{"compound": "GeSnSSe", "space_group": "R3m", "system": "(11-20) surface, 6.0 Å film", "method": "PET-OMat-S (machine-learned potential)", "surface energy [J/m2]": 0.33}